Calculated properties

According to r2SCAN+rVV10, Cs₄MgS₃ (No. 2) has a formation enthalpy of -1.43 eV atom⁻¹.
At the r2SCAN+rVV10 level, a (101) slab of Ba₂SrAs₄ (No. 43) shows an E_surf of 0.62 J/m².
According to DFT-r2SCAN, CoHf₂N₄ (No. 227) has a magnetic moment per atom of 0.00 μB per atom.
According to DFT-r2SCAN, Ir (Pm-3n) has a magnetic moment per atom of 0.00 μB per atom.
At the r2SCAN+rVV10 level, Ag₂₂Cu₈TiTa₈MoTe₃₆Se₄ (No. 81) shows a bulk modulus B0 of 26 GPa.
At the DFT-r2SCAN level, NbRuB₂ (No. 62) shows a magnetic moment per atom of 0.00 μB per atom.
At the HSE06 with spin-orbit coupling where it matters, over all directions level, GaPO4 (I-4) shows a conduction-band effective mass of 0.56 m0.
According to DFT-r2SCAN, HfZr₂Ni₂ (No. 12) has a bulk modulus B0 of 130 GPa.
At the DFT-r2SCAN level, a (001) slab of Zr₂MoCN (No. 129) shows an E_surf of 1.70 J/m².
According to DFT-r2SCAN, the (11-21) surface of Ti5TaO3 (P31m) has an E_surf of 1.81 J/m².
At the DFT-HSE06 level, La8Ga15SbO36 (Cm) shows a theoretical Eg (direct) of 2.89 eV, a theoretical band gap including spin-orbit coupling of 2.69 eV, a crystal density of 5.87 g/cm3 and a formation energy ΔEcp relative to the most competing phases of 119 meV atom⁻¹.
According to DFT-r2SCAN, the (110) surface of Sr2ZrSnSi2O10 (P-1) (against: GaN) has a depth of the conduction band minimum below the vacuum level in semilocal DFT of 2.08 eV.
At the DFT-r2SCAN level, V7S13 (P1) shows a cell volume per atom of 18.1 Å3/atom.
At the DFT-r2SCAN level, Ti₃Te₂O₁₂ (No. 163) shows a bulk modulus B0 of 114 GPa.
According to DFT-r2SCAN, Gd₃O(CO₃)₃(OH) (No. 159) (remark: the magnetic order is undecided) has a highest magnetic moment on any atom of 6.82 μ_B, a saturation magnetization of 0.00 T and an energy gain of the FM state over the most stable alternative spin configuration of 0.0 meV per magnetic atom.
At the DFT-r2SCAN level, Mg2HfZrN4 (R-3m) shows a modulus of rigidity (G) of 139 GPa and a Young's modulus (Y) of 335 GPa.
According to r2SCAN+rVV10, Nb₃Ir₄Al₂Sb₃ (No. 215) has a cell volume per atom of 19.1 Å3/atom.
At the r2SCAN+rVV10 level, chalcopyrite CuGaS2 (I-42d) shows a theoretical bandgap of 1.28 eV. When it is measured, the band gap is 2.43 eV (chalcopyrite, direct).
According to r2SCAN+rVV10, with faces that a learned potential relaxed and DFT didn't, BaLa2ZnSe5 (I4/mcm) has a formation energy of a 5 nm nanoparticle from MLIP-relaxed slabs (no DFT relaxation) of -1.887 eV atom⁻¹.
According to DFT-r2SCAN, a (201) slab of Sc₂Fe₃Si₅ (No. 128) has an electron work function of 4.24 eV.
At the RPBE level, a (011) slab of La₂Pd₆Si (No. 71) shows an O adsorption energy (RPBE) of 0.31 eV, a RPBE-calculated adsorption energy E_ads for CO of -0.54 eV and a RPBE adsorption energy of O relative to that of CO of 0.85 eV.
According to DFT-r2SCAN, a (110) slab of Cu₂BeSiTe₄ (No. 82) (remark: may be polar) has an E_surf of 0.45 J/m².
According to r2SCANh, Cd₁₅PbGe₈Si₈P₃₂ (No. 81) has a theoretical band gap including spin-orbit coupling of 1.01 eV.
At the DFT-r2SCAN level, a (010) slab of PbMg₁₅Sb₈N₂₄ (No. 1) shows an E_surf of 1.05 J/m².
At the r2SCAN+rVV10 level, Zr3B4Bi2 (P-3m1) shows a formation enthalpy of -0.78 eV atom⁻¹.
According to DFT-r2SCAN, a (211) slab of TiFeCo (No. 74) has an electron work function of 4.17 eV.
At the r2SCAN+rVV10 level, Zn2Sn2SbAs3 (C2) shows a formation enthalpy of -0.19 eV atom⁻¹.
At the DFT-r2SCAN level, TaSi₃ (No. 21) shows a cell volume per atom of 14.5 Å3/atom.
At the r2SCAN+rVV10 level, Ga₂Se₂S (No. 160) shows a modulus of rigidity (G) of 21 GPa and a Young's modulus (Y) of 53 GPa.
According to DFT-r2SCAN, Ta6Au2C3 (P-3m1) has a cell volume per atom of 14.5 Å3/atom.
According to DFT-r2SCAN, KAg2Se2 (I4/mmm) has a formation enthalpy of -0.53 eV atom⁻¹.
At the r2SCAN+U+rVV10 level, Fe₅O₆ (No. 1) shows a theoretical bandgap of 0.54 eV.